Calculated properties

| Compound | Space group | Case | Functional | Result | experimental value |
|---|---|---|---|---|---|
| Li2O2 | P-62m | - | r²SCAN | ρ_calc 2.37 g/cm^3; formation energy with respect to competing phases 14 meV atom⁻¹; E_coh 3.72 eV per atom | Li2O2 (P63/mmc): density 2.26 g/cm³ |
| orthorhombic CoB2 | No. 62 | NM calculation | r²SCAN | V/N 8.1 Å3/atom | - |
| tetragonal AuRbF4 | No. 140 | - | HSEsol | calculated electronic band gap 4.89 eV | - |
| orthorhombic Bi2ZnNb2 | No. 71 | - | PBE | calculated electronic band gap 0.00 eV | - |